Computed values

Q: What does scalar-relativistic CCSD(T) give for an isolated pair of neutral Br and Re atoms (lowest electronic state found, head-on collision, by centre-of-mass energy) (remark: not checked against measurements; lacks spin-orbit coupling, which matters here)?
A: The minimum interatomic separation R_min in a collision at 1 eV is 1.893 angstrom, the minimum interatomic separation R_min in a collision at 3 eV is 1.815 angstrom, the minimum interatomic separation R_min in a collision at 10 eV is 1.652 angstrom, the minimum interatomic separation R_min in a collision at 30 eV is 1.437 angstrom and the minimum interatomic separation R_min in a collision at 100 eV is 1.168 angstrom.

Q: What does vdW-DF2 give for Hf(OEt)4 adsorbed on bare β-Mo2N(001) (coverage 0.69 per nm², intact) (remark: the same calculation in r2SCAN+rVV10 missed its lab check; counts from the monomer, though the vapour can be largely dimers; the surface is metastable, as it has a lower form)?
A: The ΔE_ads (negative means binding) is -3.01 eV.